a single Si adatom on Rh(110) was studied in transition-state theory on RPBE with PBEsol's prefactor (remark: the same calculation in r2SCAN+rVV10 missed its lab check on barriers), where its hop frequency per pathway in the second easiest direction at 25 °C equals 1.1e-09 s⁻¹, its hop frequency per pathway in the second easiest direction at 100 °C equals 2.3e-05 s⁻¹, its hop frequency per pathway in the second easiest direction at 250 °C equals 2.0 s⁻¹ and its hop frequency per pathway in the second easiest direction at 400 °C equals 1100 s⁻¹.

Within DFT-r2SCAN, Al on Si's site near the interface of SiO2 on the polar faces of Al0.25Ga0.75N (5.9 Å into the amorphous SiO2 from interface 1, the metal face, (0001), of Al0.25Ga0.75N against SiO2, at a site bonded to 4 O) (remark: one site in one model; the same calculation in HSE06 missed its lab check) is found to have a Fermi level position above the Al0.25Ga0.75N VBM where the stable charge state changes between 0 and -1 of 0.27 eV.

CHCHCHCHCHO* → CHCHCHCHCO* + H* on Pt(111) was studied in rev-vdW-DF2 (remark: not checked against measurements), where its reaction energy E_rxn, non-interacting separate adsorbates equals -0.53 eV.

A Ga atom (neighbours O at 1.80, 1.83 and 1.91 Å; H at 1.68 Å; nearest metal Ga at 2.71 Å; 1.68 Å from the defect) at an O vacancy holding one H (charge +1; as H on metal; the missing O was bonded to 3 Ga; nearest metals Ga at 1.6 Å, Ga at 2.2 Å, Ga at 2.7 Å, Zn at 3.2 Å and Ga at 3.5 Å) in a-GaZnO (Ga:Zn = 2:1) was studied in LAK ΔSCF on r²SCAN geometries (remark: not checked against measurements; a learned potential made the glass; without the cell's charged background, about 0.2 eV higher per unit of positive charge), where its Ga 2p core-level shift (CLS) from the mean Ga binding energy in the pristine film equals 0.35 eV.

Substitutional Tc on the Si site (Tc_Si) in beta-silicon nitride (space group P6_3/m, no. 176) (net spin 0 μB at charge -1 and 1 μB at charge -2) was studied in DFT-r2SCAN (remark: the carrier changes its orbital on the way; from an extrapolated curve; such barriers missed their lab check, and real ones can be far lower), where its classical barrier to electron trapping by the defect in charge state -1, from configuration-coordinate curves equals 0.00 eV.

Within RPBE at r²SCAN's lattice, substitutional Sn on the Ga site next to substitutional N on the As site (Sn_Ga–N_As) in gallium arsenide (charge 0, C3v symmetry) is found to have an average N–Ga bond length (3 bonds of the defect N, 64-site supercell, single k-point) of 2.053 Å.

carbon interstitial at the coincident-site interface joining RuAl(110) to the O-terminated α-quartz-type SiO2(0001) face (one solute atom per 1.26 nm², matched at 10:6 surface cells, rotated by 0°, SiO2 strained by 1.1% and -1%) was studied in RPBE (remark: the same calculation in r2SCAN missed its lab check; an idealized interface, with no sites tried inside the SiO2; the partner has distorted; the host has moments that may be an artifact; the interface was relaxed in a higher electronic state; the conductor would break within itself first; the fracture surfaces are metastable; the bare oxygen-rich face may have a lower form), where its free-surface minus interface segregation energy per solute atom (Rice-Wang, negative = embrittling), with the solute on the RuAl fracture surface equals -0.33 eV.

A substitutional Ti atom (Ti_C) in cubic diamond (carbon) (charge +1, spin 1/2, about C1 symmetry, nucleus: Ti with 12 C at 1.81 to 2.61 Å, part of the defect and with the most spin) was studied in PBEsol on HSE06 geometries (remark: transition-metal guests' couplings missed their lab check; the orbital term is left out, and may be large), where its A_dip(⁴⁷Ti) (A∥ = A_iso + 2A_dip) equals -4.25 MHz.